Calculated properties

LAK on r2SCAN geometries gives an O atom (bonded to 1 In and 3 Zn; 3.03 Å from the defect) at an O vacancy holding one H (charge -1; as H on metal; the missing O was bonded to 2 In and 1 Zn; nearest metals Zn at 1.4 Å, Ga at 1.5 Å, In at 2.4 Å, Zn at 2.9 Å and Zn at 3.5 Å) in melt-quenched amorphous InGaZnO4 (quench rate 3 K/ps) (remark: such values missed their lab check; a learned potential made the glass; metals trap two of the electrons, and in HSE06 such forms are almost never as stable as charge +1) a C_Q (e²qQ/h) of ¹⁷O of -2.28 MHz.